DFT results

1. Mg1 Pb3 S2 Se2 [R-3m, rhombohedral]: BEEF-vdW (remark: doubtful: it includes the strain energy of another functional's geometry) E_form -0.76 eV per atom
2. Ge2 Ni1 Sn1 Sr1 [I4mm, tetragonal]: PBEsol lowest zone-center optical phonon frequency (negative if imaginary) 81.18 cm^-1, ab-plane electron-phonon resistivity at 300 K 15.00 uOhm cm, 300 K lattice-scattering resistivity along c 25.88 uOhm cm, electron-phonon coupling strength λ 0.386, electron mean free path at 300 K 8.785 nm
3. Ba1 Lu2 Se3 [P-3m1, trigonal]: OFR2 E_form -1.86 eV per atom
4. H3 Na2 Rb1 [Immm, orthorhombic], ε_[001] = +0.75%, uniaxial: mBEEF strain energy per atom 0.212 meV per atom, stress along the uniaxial loading direction (positive for tension) 0.106 GPa
5. Bi1 Rh1 Se1 [P2_13, cubic], lattice fixed to that of RhSbSe: r²SCAN mean nearest-neighbor separation 2.557 Å, average nearest-neighbor distance at the 4-coordinate Bi site 2.670 Å
6. Fr2 H6 Pd1 [Fm-3m, cubic], at 2 GPa: PBEsol average volume per atom 18.2 Å³/atom
7. Co1 Ge1 Nb1 [P4/nmm, tetragonal]: BEEF-vdW E_form -0.40 eV per atom
8. C3 Ca4 Ir2 N1 Pt2 [Fmmm, orthorhombic]: PBEsol density of electronic states g(E) within roughly 0.4 eV on either side of the Fermi level 0.418 states/eV per atom, Voigt–Reuss–Hill shear modulus 50.22 GPa, E_Hill 129.5 GPa, νH 0.289, polycrystalline longitudinal sound velocity 4.572 km/s, transverse elastic wave velocity in the polycrystal 2.490 km/s
9. Ga1 Hf1 Li1 Pd1 [F-43m, cubic]: PBEsol+DMFT max. long-lived d moment (PM state) 0.000 μ_B, largest equal-time local magnetic moment of any d shell 0.843 μ_B
10. Au1 Ba2 P1 [Fm-3m, cubic]: LDA bulk modulus B 49 GPa
11. Au1 Cu1 Ge1 Se4 Zn1 [I-4, tetragonal], lattice fixed to that of CuAuZnGeS4: PET-MAD-S 1.6 (machine-learned potential) lowest zone-center optical phonon frequency (negative if imaginary) -38.38 cm^-1
12. SnPt2Se6 [P-3m1], +0.5% biaxial strain in the (0001) plane: rVV10 (remark: without LO-TO splitting) top zone-centre optical mode 224 cm^-1